HCl/a-Al2O3 (coverage 0.9 nm⁻², clean starting surface), 1.11 nm^2 surface supercell by r²SCAN+rVV10 (remark: a rebuilt layer, which a real surface needn't reach; from a provisional projection; one patch of a glass that a learned potential made) => mean Cl-Al ICOHP for added Cl bonded to 1 Al -7.61 eV, ICOBI-derived mean bond order of Cl–Al bonds formed by added Cl having 1 Al in the first coordination shell 0.91